Sc-Y-Ag compound ScY3Ag2 [P4/mmm, no. 123] by r2SCAN -> density 5.704 g/cm³, mean distance to the nearest neighbour 3.175 Å, lattice constant a 3.600 Å, lattice constant c 11.85 Å, mean distance from the Sc site to its 12 nearest neighbours 3.469 Å
AlPTe3Se [P1, no. 1] by r2SCAN -> density 4.443 g/cm³, mean distance to the nearest neighbour 2.390 Å, lattice constant a 6.172 Å, lattice constant b 6.295 Å, lattice constant c 6.589 Å, mean distance from the Te site to its 2 nearest neighbours 2.562 Å
Nb-Zn compound Nb2Zn [P4/nmm, no. 129] by r2SCAN -> density 8.171 g/cm³, mean distance to the nearest neighbour 2.788 Å, lattice constant a 3.394 Å, lattice constant c 8.861 Å, mean distance from the Zn site to its 14 nearest neighbours 2.975 Å
CaCo2SiSn [I4mm, no. 107] by r2SCAN -> density 5.908 g/cm³, mean distance to the nearest neighbour 2.456 Å, lattice constant a 3.994 Å, lattice constant c 10.74 Å, mean distance from the Sn site to its 4 nearest neighbours 2.494 Å
SrAu2 [Fd-3m] by r2SCAN -> density 11.56 g/cm³, mean distance to the nearest neighbour 3.069 Å, lattice constant a 8.209 Å, mean distance from the Au site to its 6 nearest neighbours 2.902 Å
Ca3MgPSbI2 [Pm] by r2SCAN -> density 3.618 g/cm³, mean distance to the nearest neighbour 2.897 Å, lattice constant a 7.619 Å, lattice constant b 4.370 Å, lattice constant c 7.814 Å, β of the conventional cell 103.6 °
Ni-Cu-In compound Ni2CuIn4 [I4/mmm, no. 139] by r2SCAN -> density 8.720 g/cm³, mean distance to the nearest neighbour 2.705 Å, lattice constant a 6.266 Å, lattice constant c 6.210 Å, mean distance from the In site to its 12 nearest neighbours 2.914 Å
ScLa2Al2 [Cmmm] by PBEsol -> density 4.804 g/cm³, mean distance to the nearest neighbour 2.995 Å, lattice constant a 4.608 Å, lattice constant b 15.24 Å, lattice constant c 3.708 Å, mean distance from the Sc site to its 2 nearest neighbours 3.072 Å
ZrTa3Al2C2 [P3m1] by r2SCAN -> density 9.909 g/cm³, mean distance to the nearest neighbour 2.361 Å, lattice constant a 3.123 Å, lattice constant c 14.13 Å, mean distance from the Ta site to its 3 nearest neighbours 2.182 Å
CSi7 [R3m, no. 160] by r2SCAN -> density 2.448 g/cm³, mean distance to the nearest neighbour 2.184 Å, lattice constant a 3.672 Å, lattice constant c 36.35 Å, mean distance from the C site to its 4 nearest neighbours 2.123 Å
sodium tribromide [P-1, no. 2] by HSE06 -> density 3.032 g/cm³, mean distance to the nearest neighbour 2.631 Å, lattice constant a 5.886 Å, lattice constant c 7.606 Å, mean distance from the Na site to its 8 nearest neighbours 3.310 Å
Sn3GeTe4 [P3m1] by r2SCAN+rVV10 -> density 5.660 g/cm³, mean distance to the nearest neighbour 2.847 Å, lattice constant a 8.248 Å, lattice constant c 4.676 Å, mean distance from Ge to its 3 nearest neighbours 2.765 Å, mean distance from Sn to its 3 nearest neighbours 2.943 Å
Na3LiSr2O4 [Cm] by PBEsol -> density 3.617 g/cm³, mean distance to the nearest neighbour 2.246 Å, lattice constant a 14.05 Å, lattice constant b 3.637 Å, lattice constant c 6.325 Å, β of the conventional cell 116.5 °
Nb-Ga-Bi compound Nb6GaBi [Pm-3, no. 200] by PBEsol -> density 9.741 g/cm³, mean distance to the nearest neighbour 2.623 Å, lattice constant a 5.224 Å, mean distance from the Ga site to its 12 nearest neighbours 2.901 Å
Sn6SiGe3 [R3m, no. 160] by r2SCAN -> density 5.343 g/cm³, mean distance to the nearest neighbour 2.619 Å, lattice constant a 4.389 Å, lattice constant c 53.54 Å, mean distance from Ge to its 4 nearest neighbours 2.647 Å, mean distance from Si to its 4 nearest neighbours 2.594 Å
ZrRuAg2 [P4/mmm] by r2SCAN -> density 10.03 g/cm³, mean distance to the nearest neighbour 2.709 Å, lattice constant a 3.831 Å, lattice constant c 4.603 Å, mean distance from the Ag site to its 12 nearest neighbours 2.899 Å
aluminium nitride [Fm-3m, no. 225], -1% biaxial strain parallel to (110) by r2SCAN -> density 4.221 g/cm³, mean distance to the nearest neighbour 1.997 Å, shortest distance from Al to its first shell of neighbours 1.997 Å, longest distance from Al to its first shell of neighbours 2.010 Å, strain normal to the (110) plane 0.265 %; vs measured: unstrained AlN (hexagonal, P63mc): density 3.26 g/cm³ (theoretical)
B5P2As2Sb [R3m, no. 160] by r2SCAN -> density 4.692 g/cm³, mean distance to the nearest neighbour 2.022 Å, lattice constant a 3.383 Å, lattice constant c 41.53 Å, mean distance from the B site to its 4 nearest neighbours 2.075 Å
indium gallium aluminum phosphide (InGa3AlP5) [R3m, no. 160] by HSE06 -> density 3.916 g/cm³, mean distance to the nearest neighbour 2.380 Å, lattice constant a 3.925 Å, lattice constant c 48.23 Å, mean distance from the P site to its 4 nearest neighbours 2.407 Å
francium lanthanum sulfide (FrLaS2) [P6_3/mmc, no. 194] by r2SCAN -> density 5.251 g/cm³, mean distance to the nearest neighbour 3.101 Å, lattice constant a 4.348 Å, lattice constant c 16.46 Å, mean distance from the La site to its 6 nearest neighbours 2.930 Å
Au6Zn2Cu [P-1] by PBEsol -> density 16.23 g/cm³, mean distance to the nearest neighbour 2.674 Å, lattice constant a 4.049 Å, lattice constant b 6.055 Å, lattice constant c 6.385 Å, mean distance from Cu to its 12 nearest neighbours 2.741 Å
Y4As3Sb [Cmmm, no. 65] by PBEsol -> density 5.841 g/cm³, mean distance to the nearest neighbour 2.890 Å, lattice constant a 8.280 Å, lattice constant b 11.69 Å, lattice constant c 4.124 Å, mean distance from the Y site to its 6 nearest neighbours 2.923 Å
BePb2Sn3Te6 [C2/m] by r2SCAN -> density 6.669 g/cm³, mean distance to the nearest neighbour 2.893 Å, lattice constant a 19.69 Å, lattice constant b 4.533 Å, lattice constant c 9.039 Å, β of the conventional cell 107.5 °
Co-Ni-Pt compound Co4Ni2Pt3 [C2/m, no. 12] by r2SCAN -> density 13.75 g/cm³, mean distance to the nearest neighbour 2.466 Å, lattice constant a 4.584 Å, lattice constant b 7.919 Å, lattice constant c 6.244 Å, β of the conventional cell 90.43 °
hafnium scandium phosphide (Hf3ScP4) [P3m1, no. 156] by r2SCAN -> density 8.029 g/cm³, mean distance to the nearest neighbour 2.604 Å, lattice constant a 3.675 Å, lattice constant c 12.45 Å, mean distance from the Sc site to its 6 nearest neighbours 2.652 Å
LaYV2O8 [I-4m2] by PBEsol -> density 4.513 g/cm³, mean distance to the nearest neighbour 1.823 Å, lattice constant a 7.272 Å, lattice constant c 6.370 Å, mean distance from Y to its 8 nearest neighbours 2.387 Å, mean distance from La to its 8 nearest neighbours 2.457 Å
Mo-Rh compound Mo4Rh [R-3m, no. 166] by r2SCAN -> density 10.53 g/cm³, mean distance to the nearest neighbour 2.604 Å, lattice constant a 4.443 Å, lattice constant c 13.47 Å, mean distance from the Mo site to its 8 nearest neighbours 2.703 Å
hafnium ruthenium phosphide (HfRu2P2) [I4/mmm, no. 139] by r2SCAN -> density 10.16 g/cm³, mean distance to the nearest neighbour 2.403 Å, lattice constant a 3.957 Å, lattice constant c 9.235 Å, mean distance from the Hf site to its 16 nearest neighbours 3.022 Å
VCr3 [Fm-3m] by r2SCAN -> density 7.380 g/cm³, mean distance to the nearest neighbour 2.473 Å, lattice constant a 5.711 Å, mean distance from V to its 8 nearest neighbours 2.473 Å, mean distance from Cr to its 8 nearest neighbours 2.473 Å
Cs2Na3LiBiAs [Pm] by HSE06 -> density 3.617 g/cm³, mean distance to the nearest neighbour 3.134 Å, lattice constant a 7.464 Å, lattice constant b 5.183 Å, lattice constant c 7.425 Å, β of the conventional cell 91.00 °
Rb2NaAsBr2Cl4 [I4/mmm, no. 139] by r2SCAN -> density 3.178 g/cm³, mean distance to the nearest neighbour 2.782 Å, lattice constant a 7.362 Å, lattice constant c 11.00 Å, mean distance from the Rb site to its 12 nearest neighbours 3.753 Å
copper scandium selenide (CuScSe2) [I-42d, no. 122] by r2SCAN -> density 4.569 g/cm³, mean distance to the nearest neighbour 2.474 Å, lattice constant a 5.728 Å, lattice constant c 11.81 Å, mean distance from the Sc site to its 4 nearest neighbours 2.576 Å; vs measured: CuScSe2 (trigonal, P-3): density 5.39 g/cm³ (X-ray)